In-Ga-Zn oxide (amorphous, 5:1:6 metal atomic ratio), H atom (of a hydroxyl; nearest O at 0.968 and 2.79 Å; its O has Zn at 2.09 Å (which has 4 O), In at 2.32 Å (6 O), In at 2.39 Å (5 O)) at interstitial H (charge +1; as a hydroxyl; nearest metals Zn at 2.6 Å, In at 2.7 Å, In at 2.7 Å, In at 2.9 Å and Zn at 2.9 Å) by LAK on r2SCAN geometries (remark: such values missed their lab check, which had only other elements; a learned potential made the glass) -> ²H C_Q 0.305 MHz, EFG tensor asymmetry 0.03
ordered Hf0.5Zr0.5O2 (Pc), Sr_Hf-C_O pair, polar orthorhombic phase, Hf and Zr in alternate (001) planes, charge +4, at a 3-fold site of O, C1 symmetry, local vibrational mode: the 3rd highest of 5, mostly of atoms other than the defect's C by DFT-r2SCAN (remark: the structure changed as it relaxed) -> normalized kinetic energy distribution (KED) weight in the mode for a neighboring O atom 1.29 Å away from the defect's C 0.36, normalized kinetic energy distribution (KED) weight in the mode for a neighboring O atom 1.28 Å away from the defect's C 0.35, normalized kinetic energy distribution (KED) weight in the mode for a neighboring O atom 1.27 Å away from the defect's C 0.28
Σ99 (557)/[1-10] symmetrical tilt grain boundary in face-centered cubic iridium by DFT-PBEsol (remark: not checked against measurements; a lower structure may exist) -> ideal work of separation 4.32 J/m2
2H-MoS2 (P63/mmc), interstitial K by r2SCAN+rVV10 -> r_min(K–S), charge state q = +1 2.65 Å
aqueous conversion of [Ag(H2O)5]⁺ (trigonal bipyramidal, singlet) to [Ag(H2O)3]⁺ (trigonal planar, singlet), mass-balanced with liquid-phase water by LC-ωPBE-D3(BJ)/SMD//B3LYP-D4 with no outer waters (remark: not checked against measurements; a structure keeps a stray imaginary mode) -> ΔG⦵ at 25 °C -11.2 kJ mol⁻¹
charge-compensated Ta-doped polar orthorhombic ZrO2 (Pca2_1) with Ta on 12.5% and vacancies on 3.12% of the cation sites, zero external stress, single Zr27Ta4O64 SQS cell, concerted ferroelectric switching via tetragonal geometry by DFT-r2SCAN (remark: not checked against measurements) -> activation barrier for ferroelectric switching 38.4 meV per formula unit, end-point energy difference of the switching path (final minus initial) at fixed dopant arrangement 8.7 meV per formula unit, Ps along c (ΔP/2) 52.5 μC cm⁻²
amorphous InGaZnO4 quenched at 270 K/ps, O atom (bonded to 2 In and 2 Zn at 1.91 to 2.34 Å), defect-free, melt-quenched sample 5 by LAK on r2SCAN geometries (remark: such values missed their lab check; a learned potential made the glass) -> ¹⁷O quadrupole coupling constant (C_Q) 3.41 MHz
In-Ga-Zn oxide (amorphous, 1:3:2 metal atomic ratio), O atom (neighbours Ga at 1.85 Å (which has 4 O), Ga at 1.90 Å (4 O), Zn at 2.19 Å (5 O), Ga at 2.26 Å (5 O); 3.11 Å from the defect) at an O vacancy holding one H (charge -1; as H on metal; the missing O was bonded to 1 Ga and 3 Zn; nearest metals Ga at 1.6 Å, Zn at 1.6 Å, Ga at 2.0 Å, Ga at 3.2 Å and Ga at 3.3 Å) by DFT-r2SCAN (remark: such values missed their lab check; a learned potential made the glass; it may ionize in a larger cell; metals trap two of the electrons, and in HSE06 such forms are almost never as stable as charge +1) -> ¹⁷O quadrupole coupling constant (C_Q) 4.40 MHz, EFG tensor asymmetry 0.74
CoIn3 (P42/mnm), r2SCAN structure by LAK -> a-axis ρ₀λ figure of merit in the constant-mean-free-path approximation 45.2 ×10⁻¹⁶ Ω m², resistivity–mean free path product for transport along c, constant-λ approximation 37.6 ×10⁻¹⁶ Ω m², ratio λ/⟨σ⟩ of mean free path to direction-averaged conductivity (constant λ) 42.4 ×10⁻¹⁶ Ω m²
MgF2 (bulk) (P42/mnm), etch reaction MgF2(s) + CH3OH(g) → MgF(OCH3)(g) + HF(g) by HSE06-D3(BJ)//r2SCAN+rVV10 (remark: only r2SCAN+rVV10 has a lab check's verdict) -> overall ΔE per removed atom 4.87 eV
CH2 on H-covered Ru(0001) (θ_H = 1 ML, fcc hollows), associative (non-dissociative) adsorption at 0.99 nm⁻² by RPBE (remark: not checked against measurements; a bond of the surface opens) -> binding energy to the surface (negative if bound) -3.48 eV
NiCl adsorbed on Al/Ni-terminated NiAl(110) precovered with 6.4 CH per nm², 0.94 nm² cell by rev-vdW-DF2 (remark: this method missed its lab check on clean surfaces; the surface itself rearranges; the layer rearranges into a lower form than its reference) -> E_form (ref. Ni(s), HCl(g), H2(g)) -0.60 eV, change in adsorption energy relative to the clean surface (positive = weaker binding) -0.12 eV
hafnon (HfSiO4), P_Si, charge -2, spin 1/2, about C1 symmetry, nucleus: O with 1 P at 1.80 Å and 2 Hf at 2.03 to 2.08 Å, 1.8 Å from the atom with the most spin by r2SCAN on HSE06 geometries (remark: this charge is never the stable one) -> N↑ − N↓ in the atom's Voronoi cell 0.124 electrons
OH-terminated amorphous SiO2 (4.1 OH nm⁻²), reaction [C2H3O2]* + Hf(MeCp)2Me(OMe) → Me* + [C2H3O2]Hf(MeCp)2(OMe) (Hf(MeCp)2Me(OMe) = methoxo(methyl)bis(methylcyclopentadienyl)hafnium) at a full inhibitor layer of acetic acid (bound by AcOH + OH* → C2H3O2* + H2O; 3.4 per nm²), less one molecule per cell,, slab cell with a surface area of 1.45 nm² by r2SCAN+rVV10 (remark: not checked against measurements; one patch of a glass that a learned potential made; the separated products may be too high; the slab has a lower form) -> reaction energy to the fully separated products, referenced to the separated reactants -0.70 eV
GaMe3 adsorbed on bare Ge(100), with buckled dimers (p(2×2)), coverage 0.78 per nm², intact by ωB97M-V//r2SCAN+rVV10 (remark: the same calculation in r2SCAN+rVV10 missed its lab check; distant slab atoms move, so it may depend on the cell's size; at best metastable, as a reacted form is lower in r2SCAN+rVV10) -> binding energy to the surface (negative if bound) -0.49 eV
otherwise bare InP(001)-(2×4) with surface heterodimers, reaction C2H5* + H* → C2H6(g) (recombinative desorption) at the two atoms of one dimer (In-C2H5 and P-H), lateral cell area of 2.77 nm² by r2SCAN+rVV10 (remark: the surface rearranged as it relaxed) -> d(C–H) at the TS (bond formed) 1.59 Å, transition-state interatomic distance of the In–C bond broken in the reaction 2.40 Å, transition-state interatomic distance of the P–H bond broken in the reaction 1.66 Å, lower bound on the size of the imaginary frequency along the reaction coordinate at the TS 1174 cm⁻¹
In-Ga-Zn oxide (amorphous, 2:1:1 metal atomic ratio), O atom (bonded to 3 In and 1 Ga at 1.91 to 2.22 Å), defect-free, melt-quenched sample 4 by HSE06 on r2SCAN geometries (remark: such values missed their lab check; a learned potential made the glass) -> ¹⁷O quadrupole coupling constant (C_Q) 3.81 MHz
CoSi2, open step along [11-2] on the (111) surface, fluorite structure, unreconstructed, terrace ending in a whole Si-Co-Si layer, one layer high, from the vicinal (375) surface with terraces 9.4 Å wide, third lowest-energy edge termination in PBEsol at midway chemical potentials, whose least coordinated atom is Co with 4 neighbours, with 1 fewer Si atom per period than the crystal and its terraces would have by r2SCAN+rVV10 on rescaled PBEsol geometries (remark: this method missed its lab check) -> step-edge formation energy per repeat (Δμ at the centre of the window between the elemental limits) 2235 meV, E_step per unit length (μ midway between the pure-element limits) 343.8 meV/Å, ledge energy per edge period in equilibrium with a pure cobalt reservoir 1910 meV, ledge energy per edge period in equilibrium with a pure silicon reservoir 2559 meV
dissociation of adsorbed AlHI2 into adsorbed AlI2 and H on Mo(110) by harmonic transition-state theory on r2SCAN+rVV10//rev-vdW-DF2 (remark: the same calculation in rev-vdW-DF2 missed its lab check on barriers; no saddle, as the path falls straight to the products; a reactant or product has no intact minimum; further bonds break past the saddle) -> log10 of the reaction probability per gas-surface collision at 300 °C 0.0
the reaction AlCl3* + CuI* → AlCl3I* + Cu* on Al-terminated θ-CuAl2(001) by harmonic transition-state theory on RPBE//rev-vdW-DF2 -> log10 of the forward rate constant in s⁻¹ at 200 °C, per site at unit coverages 1.7, log10 of the forward rate constant in s⁻¹ at 300 °C, per site at unit coverages 3.5, log10 of the forward rate constant in s⁻¹ at 400 °C, per site at unit coverages 4.8
B-Ta2O5, Ag_Ta, growth conditions chosen to minimise the dopant's formation energy, chemical potentials of 0 eV (Ag) and -8.07 eV (Ta) referenced to the elements by r2SCAN with HSE06 band edges (remark: not checked against measurements) -> defect formation energy ΔHD,q (q = +3, EF = EV) 1.98 eV, defect formation energy ΔHD,q (q = +2, EF = EV) 3.61 eV, defect formation energy ΔHD,q (q = +1, EF = EV) 4.76 eV, defect formation energy ΔHD,q (q = 0, EF = EV) 5.76 eV, defect formation energy ΔHD,q (q = -1, EF = EV) 7.05 eV, defect formation energy ΔHD,q (q = -2, EF = EV) 8.61 eV
interstitial Ru in amorphous AlN, charge state q = +3, lowest-energy site per supercell, averaged over supercells by DFT-r2SCAN (remark: this method missed its lab check; a learned potential made the glass; charge or spin leaves the guest in some cells) -> distance between Ru and the closest atom 1.90 Å
nonpolar o-phase (Pbcn) HfO2 (001) film with 8 layers of metal ions and vacuum on both sides, indices in the a, b, c = 4.9, 5.7, 5.2 Å setting, adsorbate-free by PBEsol on r2SCAN+rVV10 geometries (remark: not checked against measurements) -> γ_surf (mean of both faces) 1.67 J/m2, E − E(bulk monoclinic P21/c) 497.1 meV per cation, E(parent bulk) − E(monoclinic P21/c bulk) 133.1 meV per cation, absolute value of the vacuum-level discontinuity across the film 0.00 eV
C2H2 on Al-terminated Al3Ti(110) by detailed balance with unit sticking on r2SCAN+rVV10//rev-vdW-DF2 (remark: the same calculation in rev-vdW-DF2 missed its lab check on binding energies) -> log10(kd/s⁻¹) for desorption at 200 °C -8.2, log10(kd/s⁻¹) for desorption at 300 °C -3.8, log10(kd/s⁻¹) for desorption at 400 °C -0.7